Calculated properties

triclinic C10H26IKN2O6 (space group P-1), hole carriers by HSE06 with spin–orbit coupling (remark: The holes are so heavy that they may hop rather than move in bands, which the calculation assumes) => thermoelectric power at 300 K and a carrier density of 1e+18 cm⁻³ 726 uV/K, thermoelectric power at 300 K and a carrier density of 1e+19 cm⁻³ 528 uV/K, thermoelectric power at 300 K and a carrier density of 1e+20 cm⁻³ 330 uV/K, thermoelectric power at 300 K and a carrier density of 1e+21 cm⁻³ 138 uV/K
tetragonal zinc aluminum selenide (ZnAl2Se4) (space group I-4), hole carriers by r2SCAN with spin–orbit coupling => thermoelectric power at 300 K and a carrier density of 1e+18 cm⁻³ 599 uV/K, thermoelectric power at 300 K and a carrier density of 1e+19 cm⁻³ 402 uV/K, thermoelectric power at 300 K and a carrier density of 1e+20 cm⁻³ 218 uV/K, thermoelectric power at 300 K and a carrier density of 1e+21 cm⁻³ 97 uV/K